C_Si near the 4H-SiC(1-100)/SiO2 interface (0.3 Å into the 4H-SiC from interface 2, at a site bonded to 3 C + 1 O, Fermi level at the VBM of 4H-SiC, against graphite and Si) was studied in HSE (remark: one site in one model; includes a wider rearrangement of the stack; not checked against measurements), where its defect formation energy E_f for q = +2 equals 4.07 eV.
An O atom (bonded to 1 In, 1 Ga and 1 Zn; 3.67 Å from the defect) at an O vacancy with one H 2.3 Å away (charge -1; as H on metal; the missing O was bonded to 2 In and 1 Ga; the metals nearest to the vacant site are Ga at 1.4 Å, In at 1.8 Å, In at 2.2 Å, Ga at 3.3 Å and Zn at 3.5 Å) in a-InGaZnO4 (cooling rate 3 K/ps) was studied in LAK on r²SCAN geometries (remark: such values missed their lab check; a learned potential made the glass; metals trap two of the electrons, and in HSE06 such forms are almost never as stable as charge +1), where its ¹⁷O quadrupolar coupling constant C_Q equals 5.35 MHz.
the pre-reaction complex of the gas-phase protolysis Nb(OH)F4 + H2O → Nb(OH)2F3 + HF (singlet spin state) was studied in r²SCAN-D4//ωB97X-D3(BJ) (remark: not checked against measurements), where its H_rel (298 K, separated reactants as zero) equals -74.5 kJ/mol.
Zn on Hf's site near the interface of amorphous HfO2 on amorphous InGaZnO4 (2.6 Å into the amorphous HfO2 from interface 2, at a site bonded to 6 O) was studied in HSE (remark: one site in one model), where its total spin magnetic moment (q = 0) equals 0.00 μB, its nearest-neighbor distance of the Zn atom, to O, charge state 0 equals 1.869 Å and its q_IAO(Zn), charge state 0 equals 1.52 e.
the reaction CO* → C* + O* on Al/Co-terminated CoAl(110) precovered with 6.6 O per nm² (simulation cell of 0.91 nm² in the surface plane) was studied in harmonic transition-state theory on rev-vdW-DF2 (remark: this method missed its lab check on clean surfaces' barriers; the program warned about an electronic state), where its log10(k1/s⁻¹), forward step, T = 200 °C equals -4.4, its log10(k1/s⁻¹), forward step, T = 300 °C equals -1.5 and its log10(k1/s⁻¹), forward step, T = 400 °C equals 0.5.
a single Ta adatom at a densely packed step edge of Nb(110) was studied in RPBE (remark: the same calculation in r2SCAN+rVV10 missed its lab check on barriers; the slab's magnetism may be an artefact), where its Ea for hopping on the upper terrace equals 0.328 eV, its ledge diffusion barrier, hopping at the foot of the step equals 0.448 eV, its activation energy for hopping down over the step edge, starting at the upper edge equals 1.719 eV, its EES (hopping), descent saddle relative to terrace saddle equals 1.211 eV, its push-out barrier for step descent, from the upper edge equals 0.271 eV and its excess energy of the exchange-descent transition state over the terrace-diffusion transition state equals -0.237 eV.
Within HSE06 on r²SCAN geometries, an O atom (bonded to 1 In and 2 Ga; 3.31 Å from the defect) (the higher in coupling of 2 such) at interstitial H (charge -1; as a hydroxyl; nearest metals Ga at 2.4 Å, Ga at 2.5 Å, In at 2.6 Å, Ga at 2.8 Å and In at 3.2 Å) in amorphous indium gallium zinc oxide with an atomic ratio of In:Ga:Zn = 2:3:1 (remark: such values missed their lab check; a learned potential made the glass; the structure isn't a minimum in HSE06; metals trap two of the electrons, and in HSE06 such forms are almost never as stable as charge +1) is found to have a ¹⁷O quadrupolar coupling constant C_Q of 6.74 MHz.
Within r²SCAN on r²SCAN+rVV10 geometries, an I atom (bonded to Ti) of intact adsorbed TiI4 on clean α-Al2O3(0001) (surface coverage 0.73 nm⁻²) (remark: partly dissociated, with a bond stretched by over 18%; at best metastable, as a reacted form is lower; less sure, as electrons probably drifted into a level that the hole pulls down) is found to have a q_Bader(I) with the core hole (hole charge included) of 0.09 e and a number of electrons gained by the adsorbate on core-hole formation from Bader analysis, which overestimates the charge transfer of 0.25.
Within HSE06 on r²SCAN geometries, an O atom (bonded to 3 Ga; 3.34 Å from the defect) at interstitial H (charge +1; as a hydroxyl; nearest metals Ga at 2.3 Å, Ga at 2.4 Å, Ga at 2.7 Å, Ga at 3.0 Å and Ga at 3.0 Å) in amorphous indium gallium zinc oxide with an atomic ratio of In:Ga:Zn = 1:4:1 (remark: such values missed their lab check; a learned potential made the glass) is found to have a ¹⁷O quadrupolar coupling constant C_Q of 5.17 MHz.
the Si DB (back-bond neighbors: 1 Ge, 1 O, 1 Si) near the SiO2/strained Si0.5Ge0.5(001) interface (in-plane lattice constant of Si) (0.7 Å into the Si0.5Ge0.5 from interface 2, total charge 0, reaction: Si-H + H′2 → Si-H′ + HH′) was studied in r²SCAN (remark: one path at one site in one model; the reactants have a lower arrangement; the products have a lower arrangement; the same calculation in HSE06 missed its lab check), where its reaction energy ΔEr (EFS − EIS) equals 0.20 eV.
Ar at the Σ7 (21-30)[0001] symmetric tilt grain boundary in hcp Ru (most stable site, one solute atom per 0.61 nm²) was studied in r²SCAN, where its nearest Ru neighbour distance from the Ar solute equals 2.71 Å, its Bader charge of solute Ar equals -0.12 e and its Voronoi cell volume of the Ar solute equals 18.2 Å^3.
Within RPBE on rescaled r²SCAN geometries, a free-standing 1.12 nm thick (110) film of HfN (Fm-3m) (7 atomic layers) (remark: not checked against measurements) is found to have a formation energy per atom relative to the parent bulk crystal at 0 K of 0.309 eV atom⁻¹ and an effective surface energy γ_eff at 0 K (excess energy per nominal area) of 2.36 J/m^2.